DFT results

According to r2SCAN, VFeCoZn (F-43m) has a volume of 11.4 Å³ per atom.

At the MACE-MPA-0 (machine-learned potential) level, Ca₆HfO₈ (Fm3̄m) shows a volume of 14.8 Å³ per atom.

According to OFR2, Hf₃Ru₂Ga (P4/mmm) has a volume of 17.0 Å³ per atom.

At the PET-MAD-S 1.6+D3(BJ) (machine-learned potential) level, NaClF₂ (P6₃/mmc) shows a volume of 16.6 Å³ per atom.

According to PET-OMat-S (machine-learned potential), B₃P₂Sb (P3m1) (-1% equibiaxial strain in (0001)) has a volume of 13.7 Å³ per atom.

At the HSE06+D3 level, α-N (Pa3̄) (under 2 GPa pressure) (remark: doubtful: two programs disagree under rVV10) shows a volume of 17.0 Å³ per atom.

At the LDA level, Y₃GaN (Pm3̄m) (+1.6% axial strain in the [001] direction) shows a volume of 20.3 Å³ per atom.

At the r2SCAN level, CdHgZn2S4 (Cm) shows a volume of 22.5 Å³ per atom.